crystal & space group & case & method & remark & result & experimental value \\
\hline
In4Te3 & R-3m & on the lattice of Bi4Te3 & HSE06 & - & theoretical energy band gap 0.00 eV & unstrained In4Te3 (In4Se3 type, orthorhombic, Pnnm): band gap 0.48 eV (direct) \\
Ca2HgZn3O6 & P3m1, trigonal & - & PBEsol & without LO-TO splitting & top zone-centre optical mode 593 cm⁻¹ & - \\